Calculated properties

LAK on r2SCAN geometries predicts that Nb-doped MgZnO2 (Pmc2₁), 6.25% Nb_Zn, 1.3×10²¹ cm⁻³ (ordered alloy, periodic array of neutral dopants, at the undoped r2SCAN lattice, no spin-orbit coupling) (remark: not checked against measurements) has an E − E_VBM of the second-lowest majority-spin Nb d level in the conduction band, band average of 5.19 eV, a minimum energy of the second-lowest majority-spin Nb d band within the conduction band, measured from the valence-band edge of 5.02 eV, an upper edge of the second-lowest majority-spin Nb d resonance in the conduction band relative to the VBM of 5.75 eV, a filling of the second-lowest majority-spin Nb d level in the conduction band of 0.0 % and an on-site Nb contribution to the second-lowest majority-channel Nb d state in the conduction band of 62 %.